{"formula": "BaAgF₆", "sg": "No. 166", "xc": "GGA-PBEsol", "volume [Å³/atom]": 14.6}